Calculated properties

three-reactant thermal ALD of molybdenum on the Mo(111) facet, with a MoOCl₄ dose, then an O₂ dose, then a H₂ dose, doses: 10 Pa for 2 s then 100 Pa for 10 s then 100 Pa for 10 s, with 5 s purges; a mean-field microkinetic model on RPBE//rev-vdW-DF2 (worse than guessing on published processes) (remark: this model missed its lab check; saturation is unsure, as dense layers rebuild the surface; no growth of Mo, with solid Mo4O11 favoured; that may be false, as this functional puts deposition too far uphill; the outcome rests on a by-product's vapour pressure, which is very unsure); net Mo growth per cycle (300 °C) -0.055 atoms/nm²